Calculated properties

Compound & Case & Functional & Remark & Result \\
\hline
β-Si3N4(0001) with 6.0 NH2/nm² and 6.0 NH/nm² & band of the Si-N stretch of NH2 bonded to Hf and Si (4 modes per cell) at the reacting site before the step N-HfCl(NH2)2* + NH3 → N-Hf(NH2)3* + HCl (earlier: HfCl4 binds at N-H and loses Cl as HCl, then NH3 replaces the grafted group's Cl with NH2, releasing HCl (twice)), in-plane cell area of 1.5 nm² & GGA-PBEsol & - & avg. bond length (stretching bonds) 1.764 Å \\
α-cristobalite SiO2(101) with 4.9 single silanols per nm² & band of the Si-O stretch of OH bonded to Si (mixed with the motion of the slab's own bonds; bend of OH bonded to Si; the higher in wavenumber of 2 such; 2 modes per cell) at the reacting site before the step O-MoCl4* + N2H4 → O-MoCl3(NHNH2)* + HCl (earlier: MoCl5 binds at O-H and loses Cl as HCl), 1.6 nm² cell & r²SCAN+rVV10 & - & avg. bond length (stretching bonds) 1.623 Å; longitudinal interatomic force constant (Cartesian IFC) of the bond 27.1 eV/Å²; participation of the named motion in the band 53 % \\
amorphous InGaZnO4 with 6.9 OH/nm² & band of the O-H stretch of OH bonded to Ga and In (one mode per cell) at the reacting site before the step O-H* + SiH3(NiPr2) → O-SiH3* + HNiPr2, in-plane cell area of 1.2 nm² & GGA-PBEsol & one small patch, and a learned potential made the glass & avg. bond length (stretching bonds) 0.975 Å \\
bare Rh(111) & band of the C-C stretch of CH bonded to two C and Rh (mixed with the skeletal bend at Rh bonded to two C and 9 Rh; the lower in wavenumber of 2 such; one mode per cell) at the reacting site before the step C5H5* + H* → CpH (earlier: CpH dissociates at a bond to H), 1.0 nm² cell & r²SCAN+rVV10 & - & avg. bond length (stretching bonds) 1.467 Å; longitudinal interatomic force constant (Cartesian IFC) of the bond 21.7 eV/Å²; participation of the named motion in the band 60 % \\
AlN(10-10) with NH2 and H coadsorbed one per site on all first-layer Al and N atoms respectively & band of the symmetric N-H stretch of NH2 bonded to Hf (2 modes per cell) at the reacting site before the step N-H* + N-Hf(NH2)3* → (N)2Hf(NH2)2* + NH3 (earlier: HfCl4 binds at N-H and loses Cl as HCl, then NH3 replaces the grafted group's Cl with NH2, releasing HCl (three times)), in-plane cell area of 0.9 nm² & r²SCAN+rVV10 & - & avg. bond length (stretching bonds) 1.013 Å; longitudinal interatomic force constant (Cartesian IFC) of the bond 41.4 eV/Å² \\
H-passivated Si(100)-2×1 surface made up of H–Si–Si–H dimers & band of the symmetric C-H stretch of CH3 bonded to N (2 modes per cell) at the reacting site after the step Si-H* + Mo(NtBu)2(NMe2)2 → Si-Mo(NtBu)2(NMe2)* + HNMe2, in-plane cell area of 1.2 nm² & GGA-PBEsol & the product may have lower forms & avg. bond length (stretching bonds) 1.110 Å \\
uncovered hexagonal La2O3(0001) & band of the C-H stretch of CH3 bonded to N (the 3rd highest in wavenumber of 3 such; one mode per cell) at the reacting site after the step SiMe3(NMe2) → SiMe3* + NMe2*, in-plane cell area of 1.2 nm² & GGA-PBEsol & the product may have lower forms & avg. bond length (stretching bonds) 1.136 Å \\
(0001)-oriented α-Al2O3 with a hydroxylated surface (15.3 bridging OH sites/nm²) & band of the O-H stretch of OH bonded to Mo (one mode per cell) at the reacting site after the step O-MoCl4* + H2O → O-MoCl3(OH)* + HCl (earlier: MoCl5 binds at O-H and loses Cl as HCl), in-plane cell area of 1.4 nm² & GGA-PBEsol & the product may have lower forms & avg. bond length (stretching bonds) 0.981 Å \\
adsorbate-free Mo(110) & band of the C-H stretch of CH3 bonded to Ga and Mo (the higher in wavenumber of 2 such; one mode per cell) at the reacting site after the step GaMe3 → GaMe2* + Me*, in-plane cell area of 1.1 nm² & rev-vdW-DF2 & the product may have lower forms & avg. bond length (stretching bonds) 1.102 Å \\
bare W(110) & band of the antisymmetric Si-C stretch of CH3 bonded to Si and W (one mode per cell) at the reacting site after the step SiMe3(NMe2) → SiMe3* + NMe2*, 1.1 nm² cell & rev-vdW-DF2 & the product may have lower forms & avg. bond length (stretching bonds) 1.928 Å \\
hydroxylated (-111) face of monoclinic-phase HfO2 with singly coordinated OH at 2.3 nm⁻² and bridging OH at 2.3 nm⁻² & band of the Ti-Cl stretch of Cl bonded to Ti (mixed with the antisymmetric Hf-O stretch of O bonded to three Hf and Ti; antisymmetric Hf-O stretch of OH bonded to two Hf; one mode per cell) at the reacting site after the step O-H* + TiCl4 → O-TiCl3* + HCl, in-plane cell area of 1.3 nm² & rev-vdW-DF2 & the product may have lower forms & avg. bond length (stretching bonds) 2.241 Å \\
bare anatase TiO2(101) & band of the Mo-O stretch of O bonded to Mo and Ti (one mode per cell) at the reacting site after the step MoO2Cl2 → MoO2Cl* + Cl*, in-plane cell area of 1.2 nm² & rev-vdW-DF2 & the product may have lower forms & avg. bond length (stretching bonds) 1.758 Å \\